| Formula | Symmetry | Functional | Remark | Lowest plasmon energy ħω_p (highest-conductivity or averaged polarization) [eV] |
|---|---|---|---|---|
| Ca$_3$Ni$_2$Sn$_7$ | Cmmm | r2SCAN+rVV10, for the best-conducting or the mean polarisation | above a zero of ε1 at 2.21 eV that is too damped to count | 13.43 |